DFT results

formula & symmetry & case & theory & remark & result \\
\hline
Ni(iPr-dad)2 adsorbed on Al/Ni-terminated NiAl(110) precovered with 4.9 C2H5 per nm² & - & 1.64 nm² cell, iPr-dad: 1,4-diisopropyl-1,4-diazabutadiene & rev-vdW-DF2 & - & longest C-C bond length within the adsorbate 1.53 Å; longest Ni-N bond length within the adsorbate 1.90 Å; longest C-N bond length within the adsorbate 1.47 Å \\
EtSH adsorbed on β-Si3N4(0001) with 6.0 Si-H and 6.0 NH per nm² & - & molecular adsorption, coverage 0.67 nm⁻² & HSE06-D3//r2SCAN+rVV10 & not checked against measurements & adsorption energy (negative if bound) -0.53 eV \\
clean (0001) surface of ruthenium & - & Si atom (bonded to 4 Br) of intact adsorbed SiBr4, at a coverage of 0.99/nm² & RPBE ΔSCF on r2SCAN+rVV10 geometries & not checked against measurements; at best metastable, as a reacted form is lower & core-level Si 2p3/2 binding-energy shift (relative to Si bonded to 4 Br in gaseous SiBr4, after adding the adsorbate-free surface's work function) -2.90 eV \\
a single Zn adatom on 4H-SiC(0001), with one H on each top Si atom & - & - & transition-state theory on HSE06//r2SCAN+rVV10 & the same calculation in r2SCAN+rVV10 missed its lab check on barriers; a barrier under about 0.01 eV isn't resolved; the prefactor is assumed, and may be tenfold off; only a scale, as the barrier is under 3 kT & rate per path of hopping in the easiest direction (25 °C) 5.5e+12 s⁻¹; rate per path of hopping in the easiest direction (100 °C) 7.1e+12 s⁻¹; rate per path of hopping in the easiest direction (250 °C) 1e+13 s⁻¹; rate per path of hopping in the easiest direction (400 °C) 1.3e+13 s⁻¹ \\
monoclinic zirconia & P2₁/c & substitutional vanadium on the Zr site, charge -1, spin 1, about C1 symmetry, nucleus: O with 2 Zr at 2.03 to 2.05 Å and 1 V at 2.05 Å, 2.05 Å from the atom with the most spin & DD-PBE0 on HSE06 geometries & - & isotropic ¹⁷O hyperfine coupling a 0.64 MHz; axial ¹⁷O hyperfine coupling b (A∥ = a + 2b) 1.01 MHz; net spin on the atom (in its Voronoi cell) 0.007 electrons \\
amorphous InGaZnO₄ surface carrying 6.9 × 10¹⁴ OH/cm² & - & band of the bend of OH bonded to Ga and In (the 2nd highest in wavenumber of 4 such; one mode per cell) at the reacting site after the step O-H* + WF6 → O-WF5* + HF, slab model with a cell area of 1.2 nm² & r2SCAN+rVV10 & not checked against measurements; one small patch, and a learned potential made the glass; the product may have lower forms & infrared intensity (per cell, field normal to the surface) 1.5 km/mol \\
clean (110) surface of GaAs strained in-plane by −3.0% & - & reaction Ga(CH3)3(g) → Ga(CH3)2* + CH3* (dissociative adsorption; Ga(CH3)2 goes to the As atom and CH3 to the Ga atom) at two bonded surface atoms (bare Ga and bare As), 1.27 nm² simulation cell & ωB97M-V//r2SCAN+rVV10 & not checked against measurements & adsorption energy before reaction (negative if bound) -0.94 eV; reaction energy (from the separated reactants to the product) -1.39 eV \\
entrance-channel complex of the gas-phase Ta(CH₃O)(CH₃)₃Cl + CH₃OH → Ta(CH₃O)₂(CH₃)₃ + HCl protolysis & - & singlet state & ωB97M-V//ωB97X-D3(BJ) & not checked against measurements & enthalpy at 298 K relative to the separated reactants -32.2 kJ/mol \\
hafnium silicate & I4₁/amd & Ti_Hf-P_Si complex, lowest-energy configuration for each charge state & HSE06 & the supercell may bias an open shell's anisotropy; not checked against measurements & lowest principal value of the elastic dipole (positive if it expands the crystal) (charge -1, Fermi level at the valence band top) 3.2 eV; middle principal value of the elastic dipole (positive if it expands the crystal) (charge -1, Fermi level at the valence band top) 4.3 eV; highest principal value of the elastic dipole (positive if it expands the crystal) (charge -1, Fermi level at the valence band top) 6.4 eV \\
Pt on S's site in free-standing monolayer 1T-SnS2 & - & - & dielectric-dependent range-separated hybrid r2SCAN & one charge is never the lowest in HSE06 (negative U); such values missed their lab check & transition level above valence band (+2/+1) 1.45 eV; transition level below conduction band (+2/+1) 2.13 eV; transition level relative to the vacuum level (+2/+1) -6.57 eV; transition level above valence band (+1/0) 0.85 eV; transition level below conduction band (+1/0) 2.73 eV; transition level relative to the vacuum level (+1/0) -7.17 eV \\
bilayer of WSiGeN4 (N-Si-N-W-N-Ge-N from the bottom) on WSiGeN4 (N-Ge-N-W-N-Si-N from the bottom) midway between AbBcBbA BcCaCcB and AbBcBbA CaAbAaC stacking & - & stacking written from the bottom layer up, anion sites capitalized & LDA & not checked against measurements & energy relative to AbBcBbA BcCaCcB stacking 11.88 meV per unit cell; interlayer spacing between the facing atomic planes 3.097 Å \\
solid TiZr(C5H11NO2)3(C3H7O)2 (C5H11NO2 has SMILES CN(CC[O-])CC[O-], C3H7O has SMILES CCC[O-]) & - & disordered molecular crystal modeled as ordered, space group C2/c, 4 formula units in the primitive cell & rev-vdW-DF2 & - & shortest intermolecular H-H contact 1.96 Å; shortest intermolecular C-H contact 2.69 Å; shortest intermolecular Ti-C contact 3.97 Å \\
rhenium & P6₃/mmc & vacancy-mediated La diffusion, on the Re sublattice, in a pair with one Re vacancy & PBEsol on r2SCAN geometries & the same calculation in r2SCAN missed its lab check on differences between solutes; may not be converged with the cell's size & activation energy of diffusion with equilibrium vacancies 4.22 eV; activation energy of diffusion at a fixed vacancy concentration 0.72 eV \\
V_N–H complex near the SiO₂/polar GaN interface & - & depth 3.9 Å in the GaN, Ga-polar (0001) face against SiO₂, interface 1 & HISS & one site in one model; the passivant doesn't stay bonded at the defect; the same calculation in HSE06 missed its lab check & transition level above valence band of GaN (+2/0) 2.58 eV \\
Al substituting for Mo at the coincidence interface of tetragonal MoSi₂(110) with Si-terminated 3C-SiC(111) & - & one solute atom per 0.71 nm², with SiC strained -2% and -2.3% to fit a 4:9 surface-cell match at 0.1° rotation & r²SCAN & not checked against measurements; an idealized interface, with no sites tried inside the SiC & segregation energy from a substitutional site in bulk MoSi2 (negative if bound) (most stable site) -2.31 eV \\
bare (-111) surface of monoclinic HfO₂ & - & O atom (bonded to C, and to Hf of the surface; O-C 1.19 Å, O-surface Hf 2.32 Å) of intact adsorbed CoCp(CO)2, at a coverage of 0.76/nm² & r2SCAN ΔSCF on r2SCAN+rVV10 geometries & not checked against measurements & core-level O 1s binding-energy shift (relative to O bonded to C in gaseous CoCp(CO)2) -0.84 eV; initial-state part of the O 1s shift (relative to O bonded to C in gaseous CoCp(CO)2) 0.54 eV; final-state (screening) part of the O 1s shift (relative to O bonded to C in gaseous CoCp(CO)2) -1.38 eV \\
wurtzite BeO & P63mc & vacancy of Be, net spin 2 μB at charge 0 and 1 μB at charge -1 & HISS + one-dimensional multiphonon theory with HSE06 coupling & the carrier changes its orbital on the way; from an extrapolated curve; such values missed their lab check badly, and real capture can be far faster & direct multiphonon capture cross-section at 300 K (hole capture at charge -1) 7.2e-15 cm² \\
amorphous Ga2O3 & - & O atom (of a hydroxyl; neighbours Ga at 1.88 Å (which has 4 O), Ga at 1.94 Å (5 O); H at 0.976 Å; 0.98 Å from the defect) at interstitial H (charge +1; as a hydroxyl; nearest metals Ga at 2.4 Å, Ga at 2.5 Å, Ga at 3.0 Å, Ga at 3.1 Å and Ga at 3.2 Å) & HSE06 ΔSCF on r2SCAN geometries & a learned potential made the glass; without the cell's charged background, about 0.2 eV higher per unit of positive charge & core-level O 1s binding-energy shift (relative to its element's mean in the defect-free film) 2.02 eV \\
aluminum arsenide & F-43m & arsenic recoil atom, primary knock-on atom with 4 bonds to Al, directed along [-0.2 -1 -0.57], 29° from head-on with a bonded neighbor, aimed 1.2 Å wide of the Al atom 2.1 Å ahead, 144-atom system at 0 K & r2SCAN molecular dynamics & - & greatest kinetic energy of any other atom (after a recoil of 20.6 eV) 5.7 eV; greatest kinetic energy of any other atom (after a recoil of 24.8 eV) 6.7 eV; greatest kinetic energy of any other atom (after a recoil of 27.1 eV) 7.2 eV; greatest kinetic energy of any other atom (after a recoil of 29.7 eV) 7.8 eV \\
one Fe atom on free-standing monolayer 1H-MoSe2 with a vacancy of one Mo and three of its Se neighbours (cut from the upper face) & - & where it lands from above & r2SCAN+rVV10 & - & Bader charge of Fe 0.59 e; Hirshfeld moment of Fe 2.71 μB; net spin moment 2 μB; shortest Fe-Se distance 2.39 Å; shortest Fe-Mo distance 2.59 Å \\
the reaction Al(C2H5)Cl* → Al(C2H5)* + Cl* on Al-terminated D023-ZrAl3(110) & - & - & rev-vdW-DF2 & - & Al-Cl distance in the transition state (breaking bond) 3.21 Å; magnitude of the transition state's imaginary frequency (rigid slab) 52 cm-1; net Bader charge on the adsorbate in the transition state -0.81 e; zero-point correction to the forward barrier -0.01 eV \\
clean (110) surface of tungsten & - & surface W atom (bonded to H and 10 W; level with the adsorbate-free surface's top heavy atom; one of 3 alike) beside reacted H2Se (split into Se (on W) and 2 × H (on W)), at a coverage of 0.88/nm² & r2SCAN ΔSCF on r2SCAN+rVV10 geometries & its lab check passed, but had no case like this; other products may be lower & core-level W 4f7/2 binding energy (from the Fermi level, calibrated to one measured line) 31.20 eV; core-level W 4f7/2 binding-energy shift (relative to the substrate's own line) -0.19 eV; initial-state part of the W 4f7/2 shift (relative to the substrate's own line) -0.04 eV; final-state (screening) part of the W 4f7/2 shift (relative to the substrate's own line) -0.15 eV \\
Ge(111) with one H on each top Ge atom & - & etch step (*Ge)SiBr3 + Br(g) → *Ge• + SiBr4(g) (Br• breaking the last Si-Ge back bond, from the Si side), in-plane supercell area: 1.25 nm2 & r2SCAN+rVV10 & this method missed its lab check on barriers; a barrierless path may exist; its electronic state is in doubt; semilocal DFT tends to lower or remove radicals' barriers & reverse barrier (from the adsorbed products) 1.10 eV; overall barrier (largest rise from any state to a later one, desorption included) 0.32 eV \\
three-coordinated Ge defect (2 × Ge, 1 × O neighbors) near the interface of Ge(001) with GeO₂ & - & 0.9 Å into the Ge from interface 1, total charge 0, reaction: among the atoms of Ge-H + HCl, a step that breaks Ge-H and O-H and forms Ge-Cl and H-H & RPBE & one path at one site in one model; the products have a lower arrangement; not checked against measurements & reaction energy (final less initial state) 0.92 eV \\
the transition state of the gas-phase protolysis In(CH3)2I + HI → In(CH3)I2 + CH4 & - & singlet path & ωB97X-D3(BJ) & - & In-C distance (breaking bond) 2.26 Å; In-C Mayer bond order (breaking bond) 0.76; H-I distance (breaking bond) 1.79 Å; H-I Mayer bond order (breaking bond) 0.63; In-I distance (forming bond) 2.96 Å; In-I Mayer bond order (forming bond) 0.43 \\
interstitial H near the interface of SiO2 on relaxed Si0.5Ge0.5(001) & - & 1.0 Å into the amorphous SiO2 from interface 2, bonded to 1 Ge + 1 Si at charge +1, bonded to 1 Si at charge -1 & HSE06 & one site in one model; this method missed its lab check & effective correlation energy U (charge 0) -0.01 eV \\
interstitial C atom at the commensurate interface between the Si-terminated (111) surfaces of CoSi₂ and 3C-SiC & - & one solute atom per 1.10 nm², with SiC strained 1.5% and 1.5% to fit a 9:13 surface-cell match at 13.9° rotation & r²SCAN & not checked against measurements; an idealized interface, with no sites tried inside the SiC; it's nearly two separate defects in one place; on the faces it's nearly two separate defects; includes a transfer of charge that parted faces wouldn't have & free-surface segregation energy from its most stable form, which pushes one Co off its site into an interstice, in bulk CoSi2 (negative if bound) (solute on the SiC fracture surface) -1.67 eV \\
Si₀.₅Ge₀.₅(100)-(2 × 1) with singly H-capped dimer atoms and 4.9 × 10¹⁴ cm⁻² of H replaced by F & - & recoil ejection of Ge from the surface, kick along the outward normal to the Ge atom, which has 2 Ge-Si and 1 Ge-Ge bonds to the surface and lies 2.62 Å below the highest atom, 1.22 nm² cell at 0 K, one trajectory after a recoil of 7.486 eV & r2SCAN molecular dynamics & - & magnetic moment within the Ge's atomic spheres (at 11.8 fs) 0.00 μB; magnetic moment within the Ge's atomic spheres (at 23.8 fs) 0.00 μB; magnetic moment within the Ge's atomic spheres (at 38.8 fs) 0.00 μB; magnetic moment within the Ge's atomic spheres (at 56.8 fs) 0.50 μB; magnetic moment within the Ge's atomic spheres (at 79.3 fs) 0.62 μB; magnetic moment within the Ge's atomic spheres (at 104.8 fs) 0.68 μB \\
initially bare InP(110), after adsorbing 10.9 Cl per nm² & - & removal of one surface atom as InCl3(g), 1.47 nm² cell & HSE06//r2SCAN+rVV10 & not checked against measurements; a rebuilt layer, which a real surface needn't reach; an upper bound & removal energy (at the easiest site found, with any ligands taken from the surface) 1.13 eV \\
aluminum nitride & - & Hᵢ-O_N complex, spin magnetic moments of 1 and 0 μB in charge states +1 and 0, respectively & HSE06 + one-dimensional multiphonon theory & one charge is never the lowest (negative U); such values missed their lab check badly, and real capture can be far faster & direct multiphonon capture cross-section at 300 K (hole capture at charge 0) 1.9e-15 cm²; direct multiphonon capture cross-section at 150 K (hole capture at charge 0) 2.6e-15 cm²; direct multiphonon capture cross-section at 450 K (hole capture at charge 0) 1.6e-15 cm²; direct multiphonon capture coefficient at 300 K (hole capture at charge 0) 1.7e-08 cm³/s; activation energy of the capture cross-section near 300 K (hole capture at charge 0) -0.01 eV \\
zinc blende GaN with Sr on 12.5% of the cation sites and Sn on 12.5% of the cation sites & - & stress-free, one quasi-random Ga36Sr6Sn6N48 cell & r2SCAN+rVV10 & not checked against measurements & lattice constant a 4.670 Å \\
amorphous In-Ga mixed oxide with a molar In-to-Ga ratio of 2:1 & - & O atom (bonded to 3 In and 1 Ga; 2.57 Å from the defect) at interstitial H (charge +1; as a hydroxyl; nearest metals In at 2.4 Å, In at 2.4 Å, In at 3.0 Å, Ga at 3.1 Å and Ga at 3.1 Å) & HSE06 on r2SCAN geometries & such values missed their lab check; a learned potential made the glass & quadrupole coupling C_Q of ¹⁷O 1.46 MHz \\